Computed values

At the transition-state theory on HSE06-D3(BJ)//r²SCAN+rVV10 level, the reaction Sn-O-H* + SiCl4 → Sn-O-SiCl3* + HCl (next cycle's ligand exchange; following O-H* + SnCl4 → O-SnCl3* + HCl and then O-SnCl3* + H2O → O-SnCl2(OH)* + HCl and then O-SnCl2(OH)* + H2O → O-SnCl(OH)2* + HCl and then O-SnCl(OH)2* + H2O → O-Sn(OH)3* + HCl; the grafted Sn is bonded to one O and one OH of the surface) on (101) surface of α-cristobalite SiO₂ with 4.9 Q³ silanols per nm² (cell area 1.63 nm²) (remark: r2SCAN+rVV10 missed its lab check on barriers; a higher saddle may lie on the way; the starting surface has a lower form) shows a base-10 logarithm of the forward reaction rate constant (s⁻¹) from the adsorbed complex at 300 °C of 7.1 and a base-10 logarithm of the forward reaction rate constant (s⁻¹) from the adsorbed complex at 400 °C of 7.7.
According to r²SCAN on r²SCAN+rVV10 geometries, an N atom (in C16H41HfN4; bonded to 2 C and Hf; one of 3 alike) of reacted Hf(NEt2)4 (turned into C16H41HfN4 (with H from the slab, on O)) on OH-terminated m-HfO₂(-111) (terminal OH: 2.3 nm⁻², bridging OH: 2.3 nm⁻²) (adsorption density 0.57 nm⁻²) (remark: other products may be lower) has a net Bader charge of the nitrogen atom in the ground state of -1.30 e, a q_Bader(N) with the core hole (hole charge included) of -1.20 e, a Bader electrons gained by the adsorbate upon core-hole creation (overestimates the charge transfer) of 0.13 and a difference between the highest and lowest initial-state N 1s shifts of like atoms of 0.18 eV.
According to PBEsol on HSE06 geometries, F on N's site next to F on N's site in wurtzite GaN (space group P63mc) (charge +1, spin 1/2, about C1 symmetry, nucleus: Ga with 1 F at 1.88 Å, 2 N at 1.92 to 1.93 Å and 1 Ga at 2.51 Å, 3.19 Å from the atom with the most spin) (remark: this charge is never the stable one) has a ⁶⁹Ga quadrupole coupling constant of 44.7 MHz and an atomic spin population (Voronoi partitioning) of 0.147 electrons.
At the RPBE//r²SCAN+rVV10 level, the reaction Zn* + 2 F* + 2 CH3COOH(g) → Zn vacancy + Zn(CH3COO)2(g) + 2 HF(g) at a top Zn atom (originally bonded to 5 F) on ZnF₂(110) surface (1.65 nm² supercell) (remark: r2SCAN+rVV10 missed its lab check on which materials etch) shows a ΔE_overall per atom removed of 1.63 eV.
At the optB88-vdW//rev-vdW-DF2 level, the reaction Rh(CH2CHCHCH2)(Cp)* → Rh(cyclo[CCHCHCHCH])(CH2CHCHCH2)* + H* on Rh(211) precovered with 1.7 (Cp) per nm² (1.78 nm² cell) (remark: the same calculation in rev-vdW-DF2 missed its lab check on clean surfaces' barriers; the layer rearranges into a higher form than its reference, and a lower one may exist; the search may have missed a lower arrangement of the layer) shows a forward activation barrier from the adsorbed reactant of 0.61 eV, an Ea,app (from the gas-phase reactant) of -2.11 eV and a change in apparent activation energy relative to the clean surface, both measured from the gas phase of 1.07 eV.